Simulation summary

reaction NH3* + F* → NH2* + HF* on Rh(111) precovered with 6.0 N per nm², in-plane cell area 1.01 nm² | harmonic transition-state theory on RPBE//rev-vdW-DF2 (remark: the layer rearranges into a lower form than its reference; the layer has a lower arrangement that the search missed) | 300 °C reverse rate constant per site at unit coverages, log10(k/s⁻¹): 7.2
loss of one H from SiH<sub>3</sub>OC(CH<sub>3</sub>)(CHC(CH<sub>3</sub>)(O))* to form SiH<sub>2</sub>OC(CH<sub>3</sub>)(CHC(CH<sub>3</sub>)(O))* and H* on ruthenium (10-15) | harmonic transition-state theory on RPBE//rev-vdW-DF2 (remark: it probably has a faster way to split; no saddle, as the path falls straight to the products; a reactant or product has no intact minimum) | 300 °C reverse rate constant per site at unit coverages, log10(k/s⁻¹): -5.7
splitting of Mo(C<sub>6</sub>H<sub>6</sub>)(CO)* into Mo(C<sub>6</sub>H<sub>6</sub>)* and CO* on the (110) face of molybdenum with preadsorbed oxygen at 8.0 × 10¹⁴ cm⁻², in-plane cell area 1.12 nm² | harmonic transition-state theory on rev-vdW-DF2 (remark: this method missed its lab check on clean surfaces' barriers; the barrier may be too high, as the path starts above the reactants' lowest state; the layer rearranges into a higher form than its reference, and a lower one may exist) | 300 °C reverse rate constant per site at unit coverages, log10(k/s⁻¹): 6.9